{"formula": "Sc2HfInC", "sg": "P4/mmm", "xc": "LDA (VWN)", "near-Fermi-level density of states (DOS, window half-width ≈ 0.2 eV) [states/eV per atom]": 0.411}
{"formula": "CaAg2La", "sg": "Fm-3m", "case": "on the lattice of CaMg2La", "xc": "DFT-HSE06", "near-Fermi-level density of states (DOS, window half-width ≈ 0.2 eV) [states/eV per atom]": 0.844, "average band velocity magnitude at EF [10⁵ m/s]": 4.808}